{"compound": "kesterite Cu2ZnGeTe4", "system": "Cu-site Rh (site 2 of 2), substitution level 1/8", "method": "HSE06 hybrid DFT", "remark": "doubtful: it includes the strain energy of another functional's geometry", "substitution energy [eV]": 1.12}
{"compound": "Bi2WO6 (bismuth tungstate)", "space_group": "#41", "system": "W-site Ti, substitution level 1/4", "method": "HSE06 hybrid DFT", "remark": "doubtful: two programs disagree under PBEsol", "substitution energy [eV]": 1.08}